Calculated properties

With RPBE//rev-vdW-DF2, we obtain for the reaction MoI4* + SiCl3* → MoI3* + SiCl3I* on Si-terminated Mo5Si3(110) (remark: this method puts whole depositions too far uphill) a ΔE_rxn (species adsorbed separately) of -0.66 eV. With DFT-PBEsol, we obtain for oxygen grain boundary diffusion in fcc silver at the Σ9 (221)[1-10] symmetric tilt GB (remark: the same calculation in r2SCAN missed its lab check) a diffusion activation energy along [1-10], including any defect formation of 0.18 eV, a diffusion activation energy along [11-4], including any defect formation of 1.13 eV, an activation energy difference relative to bulk diffusion, along the easiest direction of -0.29 eV and an activation energy in the easiest direction minus the bulk value, plus the segregation energy of -1.18 eV. With DFT-r2SCAN, we obtain for the carbon interstitial (C_i) in cubic PtAl2 (platinum dialuminide) (Fm-3m) (C kicks out one Pt and occupies its site, CH4 and H2 partial pressures of 1 bar each, neglecting compound formation) (remark: not checked against measurements; the lowest interstitial has a host atom off its site, which may take a high barrier to reach; in the undisturbed crystal it would dissolve less, bind to vacancies more strongly and perhaps move faster) a log10 of the equilibrium concentration of dissolved C in atoms per host atom at 100 °C of -36.1, a log10 of the equilibrium concentration of dissolved C in atoms per host atom at 400 °C of -17.0 and a log10 of the equilibrium concentration of dissolved C in atoms per host atom at 800 °C of -7.8. With RPBE//rev-vdW-DF2, we obtain for N2O* on Cl-precovered Ir(111), 7.8 Cl nm⁻² (surface cell area 1.03 nm²) (remark: the same calculation in rev-vdW-DF2 missed its lab check on clean surfaces; the search may have missed a lower arrangement of the layer) an Ead (negative = bound) of 0.06 eV. Calculations on a pair made of magnesium incorporated on the hafnium sublattice and titanium incorporated on the hafnium sublattice (Mg_Hf–Ti_Hf) in orthorhombic HfO2 (hafnium dioxide) (Pca2_1) (charge -1, spin 1/2, about C1 symmetry, nucleus: Hf with 7 O at 2.03 to 2.27 Å, 2.24 Å from the atom with the most spin) with DFT-HSE06 (remark: this charge is never the stable one; the electron may be partly the host's own; the isotropic part lacks core polarization) yield a smallest-magnitude principal value of the ¹⁷⁷Hf hyperfine tensor of -14.8 MHz, a ¹⁷⁷Hf principal hyperfine coupling constant (middle by magnitude) of -15.9 MHz and a ¹⁷⁷Hf A-tensor eigenvalue of largest magnitude of -17.5 MHz. Calculations on a vacuum-separated ZrO2 (001) slab containing 6 cation layers and constructed from the monoclinic structure (space group P21/c) (2×1 supercell, non-passivated, 2 Gd_Zr and 1 V_O in each 54 Å² cell, dopants placed in the interior (middle) layers) with r²SCAN on r²SCAN+rVV10 geometries (remark: not checked against measurements; includes the doped film's leaving its phase) yield a dopant solution energy (bixbyite Gd2O3 consumed, monoclinic ZrO2 formed) of 0.169 eV per Gd and an absolute change on doping in the vacuum-level difference between the two faces of 0.02 eV. With rev-vdW-DF2, we obtain for an ordered monolayer of the carboxylic acid C7H6O2 (R-COOH → RCOO* + ½ H2, R = phenyl) on bare CoSi2(111), ending in a Si-Co-Si trilayer (4.1 molecules per nm², 2 per cell) (remark: not checked against measurements) a grafting energy per molecule from the vapour onto the ungrafted surface (favourable when negative) of -1.68 eV, a ΔE_rxn per unit area (vs uncoated surface + gas, negative if exothermic) of -6.9 eV/nm² and a bare-substrate work function of 5.32 eV. With HISS, we obtain for N_O near the a-HfO2/a-In3GaZn2O8 interface (d = 2.6 Å from interface 1 into a-In3GaZn2O8, first shell 3 In / 1 Zn) (remark: one site in one model; the glass itself may hold the carrier; includes a wider rearrangement of the stack; not converged with the cell's size; its depth differs with its charge; the same calculation in HSE06 missed its lab check) a (+4/-1) charge transition level above the VBM of amorphous In3GaZn2O8 of 2.30 eV. With DFT-r2SCAN, we obtain for GaN (wurtzite), Be content 25% and Sn content 25% of cation sites (cell relaxed to zero stress, single Ga24Be12Sn12N48 SQS, all units switched together via the layered hexagonal phase) (remark: the same calculation in r2SCAN+rVV10 missed its lab check; real films switch at far lower fields) an intrinsic coercive field from the maximum slope of the switching path, forward of 30.7 MV/cm and an intrinsic coercive field for backward switching, from the steepest slope of the energy path of 30.2 MV/cm. Calculations on the reaction O-B(NMe2)2* + H2O → O-B(NMe2)(OH)* + HNMe2 (co-reactant's ligand exchange; following O-H* + B(NMe2)3 → O-B(NMe2)2* + HNMe2; the grafted B is bonded to one O of the surface) on low-cristobalite SiO2(101) carrying 4.9 single (Q³) SiOH groups per 100 Å² (1.63 nm² supercell) with transition-state theory on r²SCAN+rVV10 (remark: this method missed its lab check on barriers; a lower path may exist) yield a base-10 logarithm of the forward reaction rate constant (s⁻¹) from the adsorbed complex at 300 °C of 5.1 and a base-10 logarithm of the forward reaction rate constant (s⁻¹) from the adsorbed complex at 400 °C of 6.2. Calculations on a surface Mo atom (bonded to 10 Mo, and to C of the adsorbate; level with the adsorbate-free surface's top heavy atom; one of 3 alike) beside intact adsorbed CoCp2 on clean Mo(110) (surface concentration Γ = 0.89 nm⁻²) with r²SCAN+rVV10 (remark: partly dissociated, with a bond stretched by over 18%) yield a shortest Mo–Mo bond length of 2.68 Å, a longest Mo-Mo bond distance of 3.18 Å and a Mo(surface)-C(adsorbate) bond distance of 2.16 Å. Calculations on a shorted FeCAP made of (001)-oriented Pca21 ZrO2 and (111)-oriented, titanium-terminated TiN electrodes (8 cation planes thick, rock-salt TiN strained to fit the film, abrupt single-domain model, polarization counted from cubic fluorite, with 1/2 F added for each outermost cation at its top interface, polarized toward the top interface, at the interface that the polarization points toward) with r²SCAN+rVV10 (remark: not checked against measurements) yield a maximum protrusion of film oxygen beyond the film's outermost cations of 1.55 Å. With DFT-r2SCAN, we obtain for Cl substituting for Al at the coincidence interface of IrAl(110) with O-terminated α-quartz SiO2(0001) (most stable site, one solute atom per 1.27 nm², matched at 10:6 surface cells, rotated by 0°, SiO2 strained by 1.4% and -0.6%) (remark: an idealized interface, with no sites tried inside the SiO2; the partner has distorted; the host has moments that may be an artifact) a smallest Cl-Ir spacing around the Cl solute of 2.39 Å, a smallest Cl-O spacing around the Cl solute of 3.00 Å, a smallest Cl-Al spacing around the Cl solute of 3.09 Å, a smallest Cl-Si spacing around the Cl solute of 3.18 Å, a Bader charge of solute Cl of -0.46 e and a V_Vor(Cl solute) of 21.0 Å³. Calculations on the etch step (*Ge)SiF3 + HF(g) + H2O(g) → *GeH + H2O(g) + SiF4(g) (HF breaking the last Si-Ge back bond, with H2O as the proton's relay) on Ge(111) with a single hydrogen atom chemisorbed on each first-layer germanium atom (1.25 nm² surface cell) with transition-state theory on HSE06-D3(BJ)//r²SCAN+rVV10 with a ωB97M-V cluster correction (remark: r2SCAN+rVV10 missed its lab check on barriers; other bonds change too) yield a log10 k (k in s⁻¹, reaction from the adsorbed state, 25 °C) of -8.4, a log10 k (k in s⁻¹, reaction from the adsorbed state, 250 °C) of -0.2 and a log10 k (k in s⁻¹, reaction from the adsorbed state, 600 °C) of 4.2. Calculations on osmium incorporated on the ruthenium sublattice (Os_Ru) in cubic RuAl (ruthenium aluminide) (Pm-3m) with RPBE on r²SCAN geometries (remark: not checked against measurements) yield a defect formation energy of dissolved Os, chemical potentials fixed by bulk Os and bulk Ru of 0.55 eV. Calculations on the recoil ejection of Ti from the surface of initially bare TiN(100), then modified (N replaced by O: 2.8 per nm²) (kick along the outward normal to the Ti atom, which has 3 Ti-N and 2 Ti-O bonds to the surface and lies 0.22 Å below the highest atom, 0.71 nm² cell at 0 K) with DFT-r2SCAN yield an average Ti-N bond length to the surface before the kick of 2.02 Å, an average Ti-O bond length to the surface before the kick of 2.19 Å, a q(Ti) of the kicked atom (Bader partitioning, before recoil) of 1.74 e, a mean Bader charge ⟨q_N⟩ of its bonding partners before the recoil of -1.76 e and a mean Bader charge ⟨q_O⟩ of its bonding partners before the recoil of -1.42 e. Calculations on a short-circuited Pt(111)/wurtzite Al0.67Sc0.33N(0001)/Pt(111) capacitor (8 cation planes thick, ordered alloy with zigzag chains of the rarer cation, fcc Pt strained to fit the film, abrupt single-domain model, with Ta in place of the metal of the electrode's first plane at its top interface, polarized away from the top interface, planes counted from the interface that the polarization points away from) with r²SCAN+rVV10 (remark: not checked against measurements; an electrode reconstructed) yield a polar cation–anion offset (out of plane, cation plane no. 7) of 0.54 Å and a polar cation–anion offset (out of plane, cation plane no. 8) of 0.60 Å. With r²SCAN+rVV10 on rescaled rev-vdW-DF2 geometries, we obtain for substitutional Mo on the Ta site 3.7 Å below the N-terminated ε-TaN(10-11) surface (remark: the same calculation in rev-vdW-DF2 missed its lab check on pure metals) a substitution energy of Mo for Ta relative to bulk Mo and bulk Ta of 2.14 eV. Calculations on the aqueous cleavage of the Si-N bond of SiF3-NHSiH3 (a cluster model of silicon nitride) by HF2⁻ (4 further explicit waters, etchant at 1 mol/L, associative path) with ωB97M-V/C-PCM//B3LYP-D4 (remark: this method missed its lab check; ωB97M-V's Si-N barriers are far below those from measured etch rates) yield a ΔG‡(25 °C, largest rise from reactants or any earlier minimum) of 28.0 kJ mol⁻¹ and a log₁₀(k_TST/s⁻¹) per bond (25 °C, [etchant] = 1 M) of 7.9. With LC-ωPBE-D3(BJ)/SMD//B3LYP-D4, we obtain for aqueous-phase Si–O bond breaking by H3PO4 in the Si(OH)3-OC(O)CH3 cluster modelling deposited SiO2 (3 added explicit waters, c(etchant) = 1 mol/L, along the associative path) (remark: this method missed its lab check; in ωB97M-V/SMD it lies below a neighboring minimum, so is no barrier from that side) a ΔG(TS2, Si–O cleavage + 2 H transfers) vs. separated reactants at 25 °C of 19.8 kJ mol⁻¹. With r²SCAN ΔSCF on r²SCAN+rVV10 geometries, we obtain for a surface Zr atom (bonded to 6 O; 1.3 Å below the adsorbate-free surface's top heavy atom) beside the adsorbed product of the step O-H* + (O)2Zr(NMe2)2* → (O)3Zr(NMe2)* + HNMe2 (earlier: Zr(NMe2)4 binds at O-H and loses NMe2 as HNMe2, then the grafted group loses NMe2 as HNMe2 to another O-H) on hydroxylated m-ZrO2(-111) slab with 4.5 bridge-bonded OH per nm² of surface (surface concentration Γ = 0.75 nm⁻²) (remark: its lab check passed, but had no case like this; the product may have lower forms; less sure, as electrons probably drifted into a level that the hole pulls down; less sure for a transition metal in a compound) a binding energy offset of the zirconium 3d5/2 photoemission peak from the substrate's own peak of 0.29 eV and a ΔBE_final(Zr 3d5/2) vs. substrate peak of 0.05 eV. With harmonic transition-state theory on rev-vdW-DF2, we obtain for dissociation of adsorbed SiH3N(CH3)2 into SiH2N(CH3)2* and H* on Si-terminated WSi2(112) (tetragonal phase) bearing 4.0 N(CH3)2 per nm² (surface cell area 1.24 nm²) (remark: this method missed its lab check on clean surfaces' barriers; may be too fast, as any rise to the separated fragments isn't counted) a decadic logarithm of the forward rate coefficient in s⁻¹ at 200 °C of -2.2, a decadic logarithm of the forward rate coefficient in s⁻¹ at 300 °C of 0.2, a decadic logarithm of the forward rate coefficient in s⁻¹ at 400 °C of 1.8 and a decadic logarithm of the reactive sticking coefficient at 300 °C in the absence of blocking by the layer of -13.2. Calculations on a neighbouring pair of O_Te substitutions in the same Te sublayer of a free-standing 2H-MoTe2 monolayer with DFT-HSE06 (remark: may be a broken-symmetry spin state; such sites, shapes and spins missed their lab check) yield a total spin magnetisation (q = -1) of 1 μ_B. With r²SCAN-D4//ωB97X-D3(BJ), we obtain for the gas-phase ion-pair formation e⁻ + Co(CO)2(NO)(SMe2) → Co(CO)(NO)(SMe2)⁻ + CO⁺ + e⁻ (remark: not checked against measurements) a minimum energy thermochemically required for the reaction at 0 K of 14.82 eV. With r²SCAN + transition-state theory, we obtain for V_OH defect (one H inside an O vacancy) in a-In-Ga-Sn-O with In:Ga:Sn = 4:1:1 (site-averaged) (remark: a learned potential made the glass; not checked against measurements; in r2SCAN it would probably ionise first at some sites) a log10(k/s⁻¹) of the lowest-barrier metal-to-metal H hop at 100 °C, q = +1 of -11.1, a log10(k/s⁻¹) of the lowest-barrier metal-to-metal H hop at 250 °C, q = +1 of -4.1 and a log10(k/s⁻¹) of the lowest-barrier metal-to-metal H hop at 400 °C, q = +1 of -0.3. Calculations on S/Ru(10-10) with 4.4 S atoms nm⁻² adsorbed on the originally clean surface (0.92 nm² surface cell) with RPBE//r²SCAN+rVV10 (remark: r2SCAN+rVV10 missed its lab check on level shifts; r2SCAN+rVV10's magnetism here may be an artefact) yield an E_vac − EF of 4.63 eV and a change in work function from the unmodified surface of 0.06 eV. With RPBE//r²SCAN+rVV10, we obtain for the etch step (*Si)2SiBr2 + H2O(g) → (*Si)SiBr2(OH) + *SiH (H2O breaking the Si-Si back bond; once the site has reacted with 1 Br2) on (2×1) Si(100) with one bromine atom chemisorbed on each atom of the surface dimers (1.18 nm² surface cell) (remark: r2SCAN+rVV10 missed its lab check on barriers; includes the strain of a crowded layer; one ligand starts as a bridge to another atom; other bonds change too) an E_act (adsorbed reactants → TS) of 0.90 eV, a transition state energy ETS referenced to the free reactants of 0.97 eV, an activation energy of the reverse reaction of 1.66 eV and an effective barrier (largest energy rise from an earlier to a later state along the pathway) of 0.97 eV. With r²SCAN + T-matrix and Boltzmann transport, we obtain for the gold interstitial (Au_i) in zinc-blende indium(III) phosphide (+1 charge state, excluding phonon scattering by free carriers) (remark: this method missed its lab check on dopants that give free carriers; the defect's scattering is probably a little low; rough, as it's largely extrapolated to long waves) a κL at 300 K with 1 × 10²¹ defects/cm³ of 5.64 W/(m·K). Calculations on the gas-phase dissociative electron attachment e⁻ + GaCl2(iPr-amd) → GaCl(iPr-amd) + Cl⁻ (iPr-amd: N,N'-diisopropylacetamidinato) with PBE0-D3(BJ)//ωB97X-D3(BJ) (remark: not checked against measurements) yield a minimum energy thermochemically required for the reaction at 0 K of 0.99 eV. With DFT-PBEsol, we obtain for a single Pd adatom on one-layer WSe2 (remark: the same calculation in r2SCAN+rVV10 missed its lab check on barriers) a lowest hopping diffusion barrier of 0.426 eV. With DFT-HSE06, we obtain for a pair made of carbon incorporated on the oxygen sublattice and tungsten incorporated on the hafnium sublattice (C_O–W_Hf) in ordered Hf0.5Zr0.5O2 (Pc) (atomically ordered alloy, global-minimum geometry for each charge state q) (remark: the supercell may bias an open shell's anisotropy; not checked against measurements) a ΔE^f (q = -1, EF = Ev, hydrostatic, ΔV/V0 = -1.5%) of 77 meV, a ΔE^f (q = -1, EF = Ev, hydrostatic, ΔV/V0 = +1.5%) of -76 meV, a ΔE_form (-2% biaxial strain, (001) plane, q = -1, EF at VBM) of 118 meV, a ΔE_form (+2% biaxial strain, (001) plane, q = -1, EF at VBM) of -141 meV, a strain-induced shift in formation energy for charge state q = -1 with EF at the valence band maximum, uniaxial stress along [100], ε = -1% of 4 meV and a strain-induced shift in formation energy for charge state q = -1 with EF at the valence band maximum, uniaxial stress along [100], ε = +1% of -12 meV. Calculations on diffusion of the interstitial N along the coincidence interface of Al3Sc(111) with Ru(0001) (matched at 3:13 surface cells, rotated by 16.1°, Ru strained by 2.7% and 2.7%) with DFT-r2SCAN (remark: this method missed its lab check; an idealized interface) yield a defect segregation energy with respect to bulk Al3Sc (negative = bound) of -0.69 eV.